DFT results

When the elementary step AlBr2* → AlBr* + Br* at the Al/Sc-terminated (111) surface of Al3Sc is calculated with RPBE//rev-vdW-DF2, the transition-state energy relative to the adsorbed reactant is 0.10 eV.

When the gas-phase dissociation SiEtF → SiF + C2H5 is calculated with ωB97M-V//ωB97X-D3(BJ) (remark: not checked against measurements), the dissociation energy at 0 K is 3.08 eV.

When one N atom filling a single Rh vacancy 4.3 Å beneath the Al/Rh-terminated (110) facet of RhAl (off-site relaxation of N) is calculated with RPBE on rescaled rev-vdW-DF2 geometries (remark: the same calculation in rev-vdW-DF2 missed its lab check on pure metals), the substitutional incorporation energy (N source: gaseous NH3 minus 3/2 H2, Rh sink: crystalline Rh) is 4.44 eV.

We ran HSE06 on r²SCAN geometries on a Ga atom (bonded to 5 O; 3.76 Å from the defect) at interstitial H (charge +1; as a hydroxyl; nearest metals In at 2.8 Å, Ga at 2.9 Å, In at 2.9 Å, In at 3.1 Å and In at 3.1 Å) in indium gallium oxide (amorphous, 3 In per 1 Ga) (remark: such values missed their lab check; a learned potential made the glass; includes a lasting rearrangement of the glass) and found that its ⁷¹Ga quadrupole coupling constant (C_Q) is -12.6 MHz.